Computed values

When beta-NaFeO2-type MgSiN2 is calculated with SevenNet-0 (machine-learned potential), the formation energy is -1.22 eV/atom.